First-principles data

Task: estimate the transition-state theory on optB88-vdW//r²SCAN+rVV10 (no better than guessing on published processes) result for the initial uptake of isopropoxodimethylaluminium after the inhibitor bis(dimethylamino)dimethylsilane (100 Pa; a layer with a one-molecule gap in each cell wherever it stays) on bare Cu(111) as against amorphous Al₂O₃ with 7.2 × 10¹⁴ OH/cm² (gas-phase precursor at a pressure of 10 Pa) (remark: r2SCAN+rVV10 missed its lab check on sticking probabilities; first steps on ideal surfaces, not a film's selectivity; one patch of a glass that a learned potential made; the slab has a lower form; this approach missed its lab check on selectivity).
Answer: log10 of the Cu(111)/Al₂O₃ uptake rate ratio at 150 °C -0.1